DFT results

Sn4AsTe7 (space group P-3m1), Br substituting for Te (site 4 of 4), 1 in 21 by r2SCAN+rVV10 → electronic DOS in a window of about ±0.4 eV centered on the Fermi energy 0.386 states/eV per atom
intermetallic FePb₂ (space group #140) by r²SCAN → electronic DOS in a window of about ±0.4 eV centered on the Fermi energy 0.576 states/eV per atom, spin polarization P close to the Fermi level -34.83 %, highest spin magnetic moment among all atomic sites 3.002 μB